La3SiTe2 (space group Immm) was studied in r2SCAN+rVV10, where its La 5d electron count per atom (filled states) equals 2.1, its centroid of the occupied La 5d PDOS (E$_F$ = 0) equals -2.66 eV, its La 4f electron count per atom (filled states) equals 0.2, its centroid of the occupied La 4f PDOS (E$_F$ = 0) equals -2.01 eV, its Si 3p electron count per atom (filled states) equals 3.1 and its centroid of the occupied Si 3p PDOS (E$_F$ = 0) equals -1.40 eV. Within r2SCAN, Ag$_3$Zn$_4$ intermetallic (space group P6$_3$/m) is found to have an Ag 4d electron count per atom (filled states) of 9.9, a centroid of the occupied Ag 4d PDOS (E$_F$ = 0) of -5.35 eV, a Zn 3d electron count per atom (filled states) of 10 and a centroid of the occupied Zn 3d PDOS (E$_F$ = 0) of -7.82 eV. Within r2SCAN, titanium(IV) iodate (space group P-1) is found to have a Ti 3d electron count per atom (filled states) of 1.9, a VBM-referenced center of mass of the occupied Ti 3d partial DOS of -3.45 eV, an I 5p electron count per atom (filled states) of 2.2, a VBM-referenced center of mass of the occupied I 5p partial DOS of -5.02 eV, an O 2p electron count per atom (filled states) of 4.9 and a VBM-referenced center of mass of the occupied O 2p partial DOS of -2.26 eV. La$_3$RhPd$_2$InSn$_2$ (space group Amm2) was studied in r2SCAN, where its La 5d electron count per atom (filled states) equals 2.1, its centroid of the occupied La 5d PDOS (E$_F$ = 0) equals -2.23 eV, its La 4f electron count per atom (filled states) equals 0.2, its centroid of the occupied La 4f PDOS (E$_F$ = 0) equals -1.67 eV, its Rh 4d electron count per atom (filled states) equals 8.4 and its centroid of the occupied Rh 4d PDOS (E$_F$ = 0) equals -2.22 eV.